* gas-phase reaction BiH2Br → BiH + HBr: ωB97M-V (remark: spin-contaminated) magnitude of the transition state's imaginary frequency 488 cm-1, Bi-H distance in the transition state (breaking bond) 2.146 Å, Bi-Br distance in the transition state (breaking bond) 2.986 Å, Br-H distance in the transition state (forming bond) 1.553 Å
* cubic Laves phase Ir2Sc, r2SCAN-optimized geometry: PBEsol + Boltzmann transport with a constant relaxation time (remark: the same calculation in r2SCAN missed its lab check on Hall coefficients for a constant mean free path; the lattice has imaginary phonons at 295 K in one or more functionals; the mean Hall coefficient's sign depends on the scattering that is assumed) ordinary weak-field Hall coefficient at 295 K (negative if electron-like) -5.27 ×10⁻¹⁰ m³/C
* wurtzite AlN with Mg on 25% of the cation sites and Ta on 12.5% of the cation sites, stress-free, one quasi-random Al30Mg12Ta6N48 cell, uniform polarization reversal through the layered hexagonal structure: r2SCAN+rVV10 (remark: not checked against measurements) switching barrier 70.1 meV per formula unit, energy of the reversed state relative to the start, with the dopants left in place -0.5 meV per formula unit, spontaneous polarization (half the charge switched along c) 122.3 μC/cm²
* anation of [Fe(H2O)6]³⁺ by H3SiO4⁻ in aqueous medium to yield [Fe(H3SiO4)(H2O)5]²⁺ and H2O, ligand, in any protonation state: silicate: PBE0-D3(BJ)/SMD//B3LYP-D4 with 12 explicit outer waters (remark: the same calculation in ωB97M-V/SMD missed its lab check; the method's mean absolute error on like measurements is 2.2 log units) log10 of the binding constant at 25 °C 8.4
* Be-doped m-ZrO2 (P21/c), 3.12 cat% Be, with 1.56% compensating O vacancies, zero stress, one Zr31BeO63 special quasirandom structure (SQS): HSE mean static permittivity (at fixed strain) 19.0, lowest principal static permittivity (at fixed strain) 16.1, middle principal static permittivity (at fixed strain) 19.9, highest principal static permittivity (at fixed strain) 20.9
* wurtzite-phase AlN (0001) layer between two grounded Hf-terminated HfN (111) contacts, 8 cation layers thick, rock-salt HfN strained to match the film, abrupt interfaces, single domain: r2SCAN+rVV10 (remark: not checked against measurements) out-of-plane zero-field polarization of the structure in the film's middle (counted from the layered hexagonal structure) 139.3 μC/cm², electric displacement field in the film's middle 143.3 μC/cm², out-of-plane strain in the film's middle (relative to the bulk at the same in-plane lattice) 0.4 %, mean out-of-plane polar cation-anion offset in the bulk 0.59 Å
* amorphous Si3N4 with 4.3 NH2 and 4.3 NH per nm², etch step (*N)2(*NH)Si(NH2) + HF(g) + HF(g) → (*N)2SiF(NH2)···*NH2 + HF(g) (HF adding across the Si-N back bond (to *NH), with a second HF as the proton's relay), at the Si that starts bonded to N at 1.71, N at 1.71, N at 1.81 and N at 1.85 Å, 1.16 nm² cell: r2SCAN+rVV10 (remark: one patch of a glass that a learned potential made; one site of one small amorphous model; the saddle covers only a later part of the step; the surface is metastable, as it has a lower form) change in the cell's outward dipole (at the transition state, from the surface before the step) -0.48 e Å, Hirshfeld charge of the reacting Si atom (at the transition state) 0.53 e, Hirshfeld charge of the reacting N atom (at the transition state) -0.18 e
* gas-phase reaction Al(allyl)3 → Al(allyl)2 + allyl: CCSD(T)//PBE0-D3(BJ) (remark: not checked against measurements; the program warned about an electronic state) bond dissociation enthalpy at 298 K 268.2 kJ/mol
* Nb on Se's site in free-standing monolayer 2H-WSe2: r2SCAN+rVV10 (remark: not checked against measurements) formation energy when neutral (from bcc Nb and solid Se) 4.31 eV
* HCOOH(ads) → CHOH(ads) + O(ads) on Mo(110) at an O precoverage of 6.2 nm⁻², periodic surface cell of 1.12 square nanometres: rev-vdW-DF2 (remark: not checked against measurements; the layer rearranges into a higher form than its reference, and a lower one may exist) reaction energy (each species adsorbed separately) -1.07 eV
* Ti(NH2)(HI)I3(ads) → Ti(NH2)I3(ads) + HI(ads) on mixed-terminated (N/Ti) TiN(100): harmonic transition-state theory on RPBE//rev-vdW-DF2 (remark: the path may rise further; only an estimate, as no saddle converged) log10 of the backward rate constant in s⁻¹ (300 °C, per site at unit coverages) 1.9
* gas-phase reaction AuMe3(N2) → AuMe3 + N2: ωB97M-V//PBE0-D3(BJ) (remark: this method missed its lab check) bond dissociation enthalpy at 298 K 28.2 kJ/mol, Gibbs energy of reaction at 298 K and 1 bar -15 kJ/mol, Gibbs energy of reaction at 500 K and 1 bar -45 kJ/mol, Gibbs energy of reaction at 700 K and 1 bar -74 kJ/mol
* amorphous In-Ga oxide (In:Ga = 2:1), O atom (bonded to 2 In and 2 Ga; 2.64 Å from the defect) at an O vacancy (charge +2; the missing O was bonded to 3 In and 1 Ga; nearest metals Ga at 2.1 Å, In at 2.2 Å, In at 2.6 Å, In at 2.6 Å and Ga at 3.3 Å): r²SCAN (remark: not checked against measurements; a learned potential made the glass; without the cell's charged background, about 0.2 eV higher per unit of positive charge; with the core hole its sign may differ) initial-state O 1s binding-energy shift (relative to its element's mean in the defect-free film) 0.38 eV, initial-state O 1s binding-energy shift (relative to the same atom without the defect) 0.27 eV
* unsupported (111) nanosheet comprising 2 cationic layers of m-ZrO2 (P21/c), bare surfaces: HSE06 on r2SCAN+rVV10 geometries (remark: not checked against measurements; the k-mesh can miss a band edge) electron affinity (from the bulk band edge, mean of both faces) 2.68 eV
* amorphous SiO2 with 4.1 Si-CH3 per nm², surface O atom (bonded to Si, and to Al of the adsorbate; 0.4 Å below the adsorbate-free surface's top heavy atom) beside reacted AlMe3 (split into C2H6Al (on O) and CH3 (on Si)), coverage 0.69 per nm²: PBEsol ΔSCF on r2SCAN+rVV10 geometries (remark: its lab check passed, but had no case like this; one small patch, and a learned potential made the glass; other products may be lower) core-level O 1s binding energy (from the vacuum level of the adsorbate-free surface, calibrated to one measured line) 536.33 eV, core-level O 1s binding-energy shift (relative to the substrate's own line) -0.98 eV
* TeZn (space group No. 216), intrinsic stacking fault (ISF) on (111), 3% compressive strain normal to the plane, including the work done against the constant normal stress: r²SCAN (remark: not checked against measurements) fault energy 34.4 mJ/m²
* a-InGaZnO4 model prepared by cooling at 270 K/ps, O atom (bonded to 2 In, 1 Ga and 1 Zn; 3.64 Å from the defect) (the lower in coupling of 2 such) at interstitial H (charge -1; as a hydroxyl; nearest metals Zn at 2.5 Å, Ga at 2.8 Å, In at 2.9 Å, Zn at 3.0 Å and Ga at 3.1 Å): LAK on r2SCAN geometries (remark: such values missed their lab check; a learned potential made the glass; metals trap two of the electrons, and in HSE06 such forms are almost never as stable as charge +1; includes a lasting rearrangement of the glass) quadrupole coupling C_Q of ¹⁷O 2.23 MHz
* amorphous In-Zn oxide (In:Zn = 1:2), O atom (bonded to 4 In; 2.64 Å from the defect) at an O vacancy (charge 0; the missing O was bonded to 2 In and 2 Zn; nearest metals In at 1.5 Å, Zn at 1.9 Å, In at 2.6 Å, Zn at 3.0 Å and Zn at 3.0 Å): LAK on r2SCAN geometries (remark: such values missed their lab check; a learned potential made the glass) quadrupole coupling C_Q of ¹⁷O 3.10 MHz
* 4H-CSi, H_i, net magnetization 0 μB (q = +1), 1 μB (q = 0): HISS + one-dimensional multiphonon theory with HSE06 coupling (remark: one charge is never the lowest (negative U); one vibration describes it poorly; from an extrapolated curve; other routes probably dominate; such values missed their lab check badly, and real capture can be far faster) direct multiphonon capture cross-section at 300 K (electron capture at charge +1) 7.7e-16 cm²
* Co(C10H12N2O8)(H2O)²⁻ (aq), capped trigonal prismatic, quartet, ligand bound by 2 amine N and 4 carboxyl O; ligand, in any protonation state: ethylenediaminetetraacetate: ωB97M-V/SMD//B3LYP-D4 with no outer waters intrinsic atomic orbital charge on Co 1.37 e, intrinsic atomic orbital charge on the ethylenediaminetetraacetate ligand -3.40 e, intrinsic atomic orbital charge on the water ligand 0.03 e, intrinsic atomic orbital charge on the most positive H 0.418 e, spin population on Co 2.76
* reaction RhCp(CO)2* → RhCp(CO)* + CO* on Rh(111) precovered with 1.9 (Cp) per nm², periodic surface cell of 1.57 square nanometres: rev-vdW-DF2 (remark: this method missed its lab check on clean surfaces' barriers) activation barrier from the adsorbed reactant 0.09 eV, energy of the transition state relative to the gas-phase reactant -3.07 eV, energy of the transition state less that on the clean surface, both relative to the gas 0.06 eV
* gas-phase electron-impact dissociative ionization e + IrO2Br → IrO2⁺ + Br + 2e: B2GP-PLYP-D3(BJ)//ωB97X-D3(BJ) (remark: not checked against measurements) thermochemical threshold energy at 0 K 13.35 eV
* R3m phase of InGaZnO4 with aluminum impurities occupying 6.25% of the gallium lattice sites (7.7×10²⁰ per cm³), crystal with Ga and Zn in separate layers, periodic array of neutral dopants, at the undoped r2SCAN lattice, site symmetry 3m: r²SCAN (remark: not checked against measurements) mean nearest-neighbor distance of Al 1.866 Å, shortest nearest-neighbor distance of Al 1.839 Å, longest nearest-neighbor distance of Al 1.914 Å, displacement of Al from the lattice site 0.01 Å, mean nearest-neighbor distance of the replaced atom in the undoped host 1.932 Å
* C adatom on a freestanding 1T-phase HfS2 monolayer: r2SCAN+rVV10 (remark: the same atoms are lower as another defect; not checked against measurements) binding energy of the free neutral atom to the sheet (positive if bound) 3.20 eV
* single Mo adatom on the Cu(100) surface whose outermost layer is one-quarter Au: r2SCAN+rVV10 (remark: not checked against measurements; the adatom is metastable, as it's lower once it enters or rearranges the surface; the added element's arrangement is assumed) hopping diffusion barrier in the easiest direction 0.413 eV, barrier for exchange with a surface atom 0.627 eV
* gaseous SiH3(NHMe), name: (methylamino)silane: ωB97M-V without VV10//ωB97X-D3(BJ) (remark: not checked against measurements) mean static electronic polarizability 7.50 Å³
* gas-phase reaction TaCl5 → TaCl4 + Cl: ωB97M(2)//PBE0-D3(BJ) reaction enthalpy at 298 K 351.8 kJ/mol
* gas-phase reaction Ta(CH2Ph)Cl4 → TaCl4 + CH2Ph: PBE0-D3(BJ) bond dissociation enthalpy at 298 K 184.3 kJ/mol, reaction entropy at 298 K and 1 bar 198 J/(mol K)
* H-covered AlN(000-1), reaction In(CH3)3(g) + H* → In(CH3)2* + CH4(g) (exchange with a surface group; the molecule's C atom bonds to the surface group's H atom, and the rest of the molecule stays on the surface) at a surface N atom, H on three top atoms in four, 1.00 nm² cell: RPBE//r2SCAN+rVV10 (remark: not checked against measurements) activation barrier (from the adsorbed state) 1.25 eV, transition-state energy (relative to the separated reactants) 0.81 eV, reverse barrier (from the adsorbed products) 1.26 eV
* gas-phase dissociative electron attachment e⁻ + Zn(OiPr)2 → Zn(OiPr) + OiPr⁻: PBE0-D3(BJ)//ωB97X-D3(BJ) (remark: not checked against measurements) thermochemical threshold energy at 0 K 1.85 eV
* non-crystalline In-Zn oxide of metal composition In:Zn = 1:5, Zn atom (neighbours O at 1.96, 2.02 and 2.03 Å; H at 1.66 Å; nearest metal Zn at 2.83 Å; 1.66 Å from the defect) at an O vacancy holding one H (charge +1; as H on metal; the missing O was bonded to 4 Zn; nearest metals Zn at 2.0 Å, Zn at 2.1 Å, Zn at 2.2 Å, Zn at 2.6 Å and Zn at 3.6 Å): HSE06 on r2SCAN geometries (remark: such values missed their lab check; a learned potential made the glass; includes a lasting rearrangement of the glass) quadrupole coupling C_Q of ⁶⁷Zn -19.7 MHz, field-gradient asymmetry η 0.84
* N(CH3)3 adlayer on Al-terminated NiAl(100), periodic surface cell of 1.0 square nanometres: rev-vdW-DF2 work function (1.0 per nm²) 3.15 eV, mean Bader charge per adsorbate (1.0 per nm²) -0.17 e, work function (2.0 per nm²) 2.48 eV, mean Bader charge per adsorbate (2.0 per nm²) -0.20 e, work function (3.0 per nm²) 2.02 eV, mean Bader charge per adsorbate (3.0 per nm²) -0.22 e